Formula & System & Method & Remark & Energy of molecular adsorption, with negative values meaning bound [eV] \\
\hline
non-crystalline HfO₂ with 6.7 surface OH groups per square nanometer & hexamethyldisilazane adsorbed, 1.19 nm² cell & HSE06-D3(BJ)//r2SCAN+rVV10 & not checked against measurements; one patch of a glass that a learned potential made & -1.33 \\
bare (110) face of tungsten & pentakis(dimethylamido)tantalum adsorbed on a full inhibitor layer of butanethiol (bound by BuSH → C4H9* + S* + ½ H2; 2.7 per nm²), less one molecule per cell,, 1.48 nm² cell & r2SCAN+rVV10 & not checked against measurements; the inhibitors move aside, over an unknown barrier & -1.23 \\
amorphous Si3N4 with 4.3 NH2 and 4.3 NH per nm² & AsH3 adsorbed, 1.16 nm² cell & optB88-vdW//r2SCAN+rVV10 & not checked against measurements; one patch of a glass that a learned potential made; the slab has a lower form & -0.40 \\
TiN (100), bare & MoOF4 adsorbed on a full inhibitor layer of bis(dimethylamino)dimethylsilane (bound by SiMe2(NMe2)2 → SiC4H12N* + C2H6N*; 1.1 per nm²), 1.78 nm² cell & r2SCAN+rVV10 & not checked against measurements; its electronic state is in doubt & -5.00 \\
amorphous SiO2 with 4.1 OH per nm² & bis(ethylcyclopentadienyl)ruthenium adsorbed on a full inhibitor layer of 1,3-dimethylimidazol-2-ylidene (bound by IMe + H* → C5H9N2*; 0.7 per nm²), 1.45 nm² cell & optB88-vdW//r2SCAN+rVV10 & not checked against measurements; one patch of a glass that a learned potential made; the slab has a lower form & -1.20 \\
bare Ru(0001) & tricarbonyl(trimethylenemethane)ruthenium adsorbed on a full inhibitor layer of hexanethiol (bound by HexSH → C6H13S* + ½ H2; 5.7 per nm²), less one molecule per cell,, 1.57 nm² cell & r2SCAN+rVV10 & not checked against measurements & -0.59 \\
bare (111) face of copper & (cyclopentadienyl)tris(dimethylamido)hafnium adsorbed on a full inhibitor layer of hexafluoroacetylacetone (enol) (bound by Hhfac → C5HO2F6* + ½ H2; 2.7 per nm²), less one molecule per cell,, 1.48 nm² cell & optB88-vdW//r2SCAN+rVV10 & not checked against measurements; the inhibitors move aside, over an unknown barrier & -1.43 \\
bare (110) face of molybdenum & tricarbonyl(cycloheptatriene)molybdenum adsorbed on a full inhibitor layer of acetylacetone (enol) (bound by Hacac → C5H7O2* + ½ H2; 3.3 per nm²), less one molecule per cell,, 1.54 nm² cell & r2SCAN+rVV10 & not checked against measurements & -1.63 \\
2×1-reconstructed Si(100) with both atoms of each dimer terminated by one H apiece & dimethylbis(methylcyclopentadienyl)hafnium adsorbed, 1.18 nm² cell & ωB97M-V//r2SCAN+rVV10 & not checked against measurements; crowded by its periodic images & -0.74 \\
non-crystalline Al₂O₃ with 7.2 surface OH groups per square nanometer & WCl5 adsorbed on a full inhibitor layer of bis(dimethylamino)dimethylsilane (bound by SiMe2(NMe2)2 + H* → SiC4H12N* + C2H7N; 1.8 per nm²), less one molecule per cell,, 1.11 nm² cell & optB88-vdW//r2SCAN+rVV10 & not checked against measurements; includes a rearrangement of the surface; one patch of a glass that a learned potential made; the slab has a lower form & -1.93 \\